Computed values

Task: estimate the r2SCAN result for an O atom (bonded to 2 Ga and 1 Zn; 3.08 Å from the defect) at an O vacancy (charge +2; the missing O was bonded to 1 In, 2 Ga and 1 Zn; nearest metals In at 2.2 Å, Zn at 2.4 Å, Ga at 2.5 Å, Ga at 2.8 Å and In at 3.1 Å) in a-InGaZnO4 model prepared by cooling at 3 K/ps (remark: such values missed their lab check; a learned potential made the glass; the sign means little, as η is near 1).
Answer: quadrupole coupling C_Q of ¹⁷O -5.86 MHz and field-gradient asymmetry η 0.97